First-principles data

r²SCAN+rVV10 gives orthorhombic Cs1 Te2 Tl3 (Immm) a VBM-referenced center of mass of the occupied Te 5s partial DOS of -10.61 eV, an electron occupation of the 5p subshell per tellurium atom of 4.5 and a VBM-referenced center of mass of the occupied Te 5p partial DOS of -1.87 eV. r²SCAN+U+rVV10 gives triclinic Cl8 Cu1 Li2 Pu1 (P1̄) a VBM-referenced center of mass of the occupied Cl 3p partial DOS of -1.74 eV.